| crystal | space group | system | method | remark | result |
|---|---|---|---|---|---|
| NaCa2NSe | P4/mmm | - | DFT-r2SCAN | - | cell volume per atom 20.6 Å³ per atom |
| Hf$_2$CSb | P6$_3$/mmc, No. 194 | - | DFT-HSE06 | - | calculated E$_{gap}$ 0.00 eV |
| CdMg$_2$CaTe$_2$Se$_2$ | I4/mmm, No. 139 | - | r2SCANh | doubtful: the cell and its end members may not have kept one structure | E$_{mix}$ (ref. CaMg$_2$CdSe$_4$ and CaMg$_2$CdTe$_4$, both I4/mmm) 26.43 meV/atom |
| vanadium nickel germanide (VNiGe) | Pnma, No. 62 | (010) surface plane, 3.6 Å thick film | DFT-HSE06 | - | calculated E$_{gap}$ 0.00 eV |
| HfTiNi2 | P21/m | (010) surface, 4.0 Å film | r2SCAN+rVV10 | - | surface formation energy 2.43 J/m^2 |
| yttrium scandium indium nitride (Y$_3$Sc$_2$InN$_6$) | Pmm2, No. 25 | - | DFT (LDA) | doubtful: it includes the strain energy of another functional's geometry | E$_{form}$ -1.74 eV atom⁻¹ |
| calcium tungsten oxide (Ca$_2$WO$_5$) | C2, No. 5 | - | MACE-MPA-0 (machine-learned potential) | - | Voigt–Reuss–Hill shear modulus 25.94 GPa; polycrystalline Young's modulus (Hill) 70.22 GPa; Poisson's ratio (Voigt–Reuss–Hill average) 0.353; longitudinal acoustic velocity (polycrystalline average) 4.990 km/s; transverse elastic wave velocity in the polycrystal 2.375 km/s; Debye temperature from elastic constants 318.8 K |
| zinc indium sulfide (Zn$_2$In$_2$S$_5$) | R3m, No. 160 | two-dimensional (2D) nanosheet, number of layers: 2 | r2SCAN+D3(BJ) | - | avg. NN distance r$_{NN}$ 2.382 angstrom; vertical distance between the top and bottom atoms 27.87 angstrom; mean interlayer d-spacing 15.29 angstrom |
| zirconium palladium arsenide (ZrPd$_7$As$_2$) | I4/mmm, No. 139 | - | PET-OMat-S (machine-learned potential) | - | incompressibility 138 GPa |
| yttrium scandium indium nitride (YScInN$_3$) | P2/m, No. 10 | - | DFT-HSE06 | - | calculated largest E$_g$ near the Fermi energy 2.136 eV; calculated energy gap between occupied and unoccupied states 2.136 eV |
| AgCuGa₂Se₂Te₂ | C2, No. 5 | - | SevenNet-0 (machine-learned potential) | - | incompressibility 45 GPa |
| intermetallic Sr$_2$PtCd$_3$Ga$_4$ | P$\bar{4}$m2, No. 115 | - | DFT-HSE06 | - | calculated E$_{gap}$ 0.00 eV |
| ordered CsAl$_{0.5}$Ga$_{0.5}$C$_2$O$_6$ | P$\bar{1}$, No. 2 | - | DFT (LDA) | doubtful: it includes the strain energy of another functional's geometry | E$_{mix}$ (ref. CsAlC$_2$O$_6$ and CsGaC$_2$O$_6$, both R$\bar{3}$) 1.277 meV/atom |
| ScIrAu2 | P4/mmm | - | r2SCAN+SOC | - | average DOS within approximately ±0.4 eV of the Fermi level 0.184 states/eV per atom |
| scandium zirconium arsenide (ScZr$_2$As) | Cmcm, No. 63 | P on the As site (P$_{As}$), 1 in every 6 substituted | r2SCAN+SOC | - | average DOS within approximately ±0.4 eV of the Fermi level 0.817 states/eV per atom |
| intermetallic Zr$_6$FeGa$_2$ | P$\bar{6}$2m, No. 189 | neutral N at an interstitial site (N$_{i}$), supercell of 27 atoms | DFT-r2SCAN | - | average DOS within approximately ±0.4 eV of the Fermi level 0.904 states/eV per atom |